| Crystal | Space group | System | Theory | Remark | Result |
|---|---|---|---|---|---|
| ordered Mg₀.₇₅Hg₀.₂₅O | Pm-3m | - | r2SCAN meta-GGA | - | shear modulus 68 GPa; Young's modulus 179 GPa |
| RhP₃ | Im-3 | NM calculation | r2SCAN meta-GGA | - | formation energy -0.67 eV per atom |
| Li₂Zn₂TeO₆ (110) | C2/m | - | r2SCAN meta-GGA | on (110), nearest to O and Zn | barrier to splitting gaseous H2 in r2SCAN 0.54 eV; barrier to splitting adsorbed H2 in r2SCAN 0.64 eV; transition-state energy for splitting H2 in r2SCAN 0.54 eV; energy of H2's fragments side by side in r2SCAN -0.22 eV |
| Lu2Mo3O12 | C2/c | (110) surface | r2SCAN meta-GGA | - | surface energy 0.50 J/m² |